ThGeSe (I4/mmm, no. 139); DFT-HSE06; computed electronic band gap 0.00 eV
SnAgTeS4 (Imma, no. 74); DFT-r2SCAN; ħω_p (intraband, unscreened) 2.41 eV; minimum Drude plasma frequency over polarization directions 1.83 eV; energy of the lowest-lying plasmon 16.91 eV; solar-weighted absorptance of an optically thick sample 64 %; VLT (10 nm film) 39 %; bandwidth of hyperbolic dispersion 0.00 eV
BaPdAuSn2 (P4/nmm); DFT-r2SCAN; EFG tensor eigenvalue V_zz for Ba 1.61 ×10²¹ V/m²; asymmetry parameter of the electric field gradient at Ba 0.00; magnitude of the Ba quadrupole coupling constant 9.16 MHz; highest Ba NQR frequency 4.58 MHz; EFG tensor eigenvalue V_zz for Pd 5.51 ×10²¹ V/m²; asymmetry parameter of the electric field gradient at Pd 0.00
intermetallic LaPd4Ag (F-43m, no. 216); DFT-r2SCAN; single-crystal elastic constant C11 170 GPa; single-crystal elastic constant C12 104 GPa; single-crystal elastic constant C44 46.4 GPa